Computed values

At the r²SCAN on r²SCAN+rVV10 geometries level, a W atom (in C10H24N3W; bonded to 3 N, and to 3 N and Al of the surface) of reacted W(NtBu)2(NMe2)2 (split into C10H24N3W (on Al and N) and C2H6N (on Al)) on bare AlN(10-10) (coverage 0.59 per nm²) (remark: other products may be lower; less sure, as electrons probably drifted into a level that the hole pulls down) shows a Bader charge of W with the core hole (hole charge included) of 2.11 e and a change in adsorbate Bader electron population from the ground state to the core-hole state (overestimates electron transfer) of 0.51.

At the r²SCAN on r²SCAN+rVV10 geometries level, a surface W atom (bonded to 10 W, and to Si of the adsorbate; level with the adsorbate-free surface's top heavy atom; one of 2 alike) beside the adsorbed product of the step SiH2* → SiH* + H* (earlier: SiH4 dissociates at its bond to H, then the fragment gives H to the face) on clean (110) surface of tungsten (adsorption density 0.88 nm⁻²) (remark: the product may have lower forms) shows an atoms-in-molecules (AIM) charge on W in the ground state of -0.03 e, a Bader charge of W with the core hole (hole charge included) of -0.69 e and a CLS_max − CLS_min for W 4f7/2 over like atoms (initial state) of 0.28 eV.